When V3DyBa2O11 (P21/c) is calculated with r²SCAN, the incompressibility is 72 GPa.
We ran BEEF-vdW, on RPBE's structures on NbCaN2(10-14) surface (R-3m) and found that its adsorption energy ΔE_O calculated with the BEEF-vdW functional is -0.60 eV.
We ran r²SCAN on WTa12Bi3O36 (P1) (remark: the magnetic order is undecided) and found that its net spin moment is 0.06 μB per atom.
When RhRuCe(123) surface (Imma) is calculated with r²SCAN, the work function is 3.16 eV.
When IrSr2O4 (I41/acd) (compare: mixture) is calculated with LDA against the same mixture relaxed again, the formation energy with respect to competing phases (LDA) is -6 meV atom⁻¹.
When VMnO4 (Imma) is calculated with r2SCAN+U, the ΔG_OH* is 1.50 eV, the overpotential for water oxidation to O₂ is 0.95 V and the ΔG_O* − ΔG_OH* is 2.18 eV.
When the (11-24) surface of CaRh2Si (P63/mmc) is calculated with r²SCAN, the work function is 3.68 eV.
When Gd2RuCd (P4/mmm) is calculated with r²SCAN, the net spin moment is 3.62 μB per atom.